Calculated properties

The reaction O-H* + HfCp(NMe2)3 → O-Hf(C5H5)(NMe2)2* + HNMe2 (HfCp(NMe2)3 = (cyclopentadienyl)tris(dimethylamido)hafnium) at a full inhibitor layer of methanesulfonic acid (bound by MeSO3H + OH* → CH3SO3* + H2O; 4.2 per nm²), less one molecule per cell, on a-HfO₂ with a surface OH coverage of 6.7 per nm² (1.19 nm² cell) was studied in r2SCAN+rVV10 (remark: a spectator ligand has slipped on or left its metal; an unconfirmed saddle; one patch of a glass that a learned potential made; the reference layer relaxed to a lower form), where its Bader net atomic charge of the reacting H at the saddle point equals 0.46 e, its Bader net atomic charge of the reacting Hf at the saddle point equals 2.50 e and its Bader net atomic charge of the reacting N at the saddle point equals -1.16 e.
Within r2SCAN+rVV10, the reaction O-H* + HfCl4 → O-HfCl3* + HCl at a full inhibitor layer of bis(dimethylamino)dimethylsilane (bound by SiMe2(NMe2)2 + H* → SiC4H12N* + C2H7N; 1.4 per nm²) on Cu2O(100) with 5.6 bridging OH per nm² (a model of copper's native oxide) (1.43 nm² cell) is found to have a Bader net atomic charge of the reacting H at the saddle point of 0.39 e, a Bader net atomic charge of the reacting Hf at the saddle point of 2.51 e and a Bader net atomic charge of the reacting Cl at the saddle point of -0.43 e.
The reaction O-H* + AlMe3 → O-AlMe2* + CH4 (AlMe3 = trimethylaluminium) on a-SiO₂ with a surface OH coverage of 4.1 per nm² (1.45 nm² cell) was studied in r2SCAN+rVV10 (remark: one patch of a glass that a learned potential made; the slab has a lower form), where its Bader net atomic charge of the reacting H at the saddle point equals 0.50 e, its Bader net atomic charge of the reacting Al at the saddle point equals 2.42 e and its Bader net atomic charge of the reacting C at the saddle point equals -0.68 e.
Within r2SCAN+rVV10, the reaction O-H* + AlMe2(OiPr) → O-AlMe2* + iPrOH (AlMe2(OiPr) = isopropoxodimethylaluminium) at a full inhibitor layer of aniline (bound by aniline + OH* → C6H6N* + H2O; 4.5 per nm²) on a-Al₂O₃ with a surface OH coverage of 7.2 per nm² (1.11 nm² cell) (remark: one patch of a glass that a learned potential made; the slab has a lower form) is found to have a Bader net atomic charge of the reacting H at the saddle point of 0.63 e and a Bader net atomic charge of the reacting Al at the saddle point of 2.47 e.
The reaction N-H* + SiMe3(NMe2) → N-SiMe3* + HNMe2 (first ligand exchange) on β-Si₃N₄ (0001) surface with NH₂ and NH densities of 6.0 and 6.0 nm⁻², respectively (1.50 nm² cell) was studied in r2SCAN+rVV10, where its Bader net atomic charge on the reacting H atom, transition state equals 0.49 e and its Bader net atomic charge on the reacting Si atom, transition state equals 2.95 e.
Within r2SCAN+rVV10, the reaction N-H* + SiMe3(NMe2) → N-SiMe3* + HNMe2 (first ligand exchange) on TiN(111), with a full layer of NH in the places of the next N (0.93 nm² cell) is found to have a Bader net atomic charge on the reacting H atom, transition state of 0.48 e and a Bader net atomic charge on the reacting Si atom, transition state of 2.91 e.
The reaction C5H13O3Si* + H2O → C5H14O3Si + OH* at a full inhibitor layer of trimethoxy(propyl)silane (bound by Si(nPr)(OMe)3 + H* → SiC5H13O2* + CH4O; 2.0 per nm²) on a-TiO₂ with a surface OH coverage of 4.1 per nm² (1.46 nm² cell) was studied in r2SCAN+rVV10 (remark: one patch of a glass that a learned potential made; the reference surface relaxed to a lower form), where its Bader net atomic charge of the reacting H at the saddle point equals 0.63 e.
Within r2SCAN+rVV10, the reaction N-H* + MoO2(acac)2 → N-MoO(OH)(acac)2* (MoO2(acac)2 = bis(acetylacetonato)dioxomolybdenum) on AlN(0001), with NH2 on three in four of the top Al atoms and NH3 on the rest (1.00 nm² cell) (remark: crowded by its periodic images; other bonds change too; the polar slab has an unscreened field) is found to have a Bader net atomic charge of the reacting H at the saddle point of 0.59 e, a Bader net atomic charge of the reacting Mo at the saddle point of 2.73 e and a Bader net atomic charge of the reacting O at the saddle point of -1.09 e.
Within r2SCAN+rVV10, the reaction Al(CH3)3(g) + H* → Al(CH3)2* + CH4(g) (exchange with a surface group; the two bonds swap partners) at a surface C atom on H-covered 4H-SiC(000-1) (0.98 nm² cell) (remark: charges from the smooth valence density) is found to have a Bader atomic charge on the reacting H centre at the saddle point of 0.15 e and a Bader atomic charge on the reacting Al centre at the saddle point of 2.29 e.
The reaction O-H* + HfCp(OMe)3 → O-Hf(C5H5)(OMe)2* + MeOH (HfCp(OMe)3 = (cyclopentadienyl)trimethoxohafnium) on hydroxylated monoclinic ZrO2(-111), with 4.5 bridging OH per nm² (1.33 nm² cell) was studied in r2SCAN+rVV10, where its Bader net atomic charge of the reacting H at the saddle point equals 0.63 e and its Bader net atomic charge of the reacting Hf at the saddle point equals 2.58 e.
Within r2SCAN+rVV10, the reaction CH3* + H* → CH4(g) (recombinative desorption) at two neighbouring top atoms (Ga-CH3 and Ga-H) on otherwise H-covered GaN(0001), with one Sc atom in the nearest like top site that isn't bonded to the site (H on three top atoms in four, 1.05 nm² cell) (remark: the surface rearranged as it relaxed) is found to have a Bader net atomic charge on the reacting H atom, transition state of 0.08 e and a Bader net atomic charge on the reacting C atom, transition state of -0.44 e.
Within r2SCAN+rVV10, the reaction O-H* + MoO2Br2 → O-MoOBr2(OH)* on a-Ta₂O₅ with a surface OH coverage of 4.7 per nm² (1.27 nm² cell) (remark: one patch of a glass that a learned potential made; other bonds change too; the slab has a lower form) is found to have a Bader net atomic charge of the reacting H at the saddle point of 0.63 e and a Bader net atomic charge of the reacting Mo at the saddle point of 2.54 e.
The reaction O-H* + MoO2Cl2 → O-MoO2Cl* + HCl (first ligand exchange) on GaAs (110) surface, OH:Ga = 1:1 and H:As = 1:1 in the top layer, OH on Ga and H on As (1.35 nm² cell) was studied in r2SCAN+rVV10, where its Bader net atomic charge on the reacting H atom, transition state equals 0.50 e, its Bader net atomic charge on the reacting Mo atom, transition state equals 2.59 e and its Bader net atomic charge on the reacting Cl atom, transition state equals -0.60 e.
The reaction C2H3O2* + H2O → AcOH + OH* at a full inhibitor layer of acetic acid (bound by AcOH → C2H3O2* + ½ H2; 7.4 per nm²) on clean W(110) surface (1.48 nm² cell) was studied in r2SCAN+rVV10 (remark: an unconfirmed saddle), where its Bader net atomic charge of the reacting H at the saddle point equals 0.65 e.
Within r2SCAN+rVV10, the reaction [C4H12NSi]H* + Ru(EtCp)2 → [C4H12NSi]Ru(EtCp)* + EtCpH (Ru(EtCp)2 = bis(ethylcyclopentadienyl)ruthenium) at a full inhibitor layer of bis(dimethylamino)dimethylsilane (bound by SiMe2(NMe2)2 + 2 H* → SiC4H13N* + C2H7N; 2.0 per nm²), less one molecule per cell, on a-WO₃ surface (4.1 OH nm⁻²) representing the native oxide of tungsten (1.46 nm² cell) (remark: one patch of a glass that a learned potential made) is found to have a Bader net atomic charge of the reacting H at the saddle point of 0.34 e, a Bader net atomic charge of the reacting N at the saddle point of -1.38 e, a Bader net atomic charge of the reacting Ru at the saddle point of 0.79 e and a Bader net atomic charge of the reacting C at the saddle point of -0.19 e.
Within r2SCAN+rVV10, the reaction C2H3O2* + H2O → AcOH + OH* at a full inhibitor layer of acetic acid (bound by AcOH → C2H3O2* + ½ H2; 7.6 per nm²) on clean Ru(0001) surface (1.57 nm² cell) is found to have a Bader net atomic charge of the reacting H at the saddle point of 0.66 e.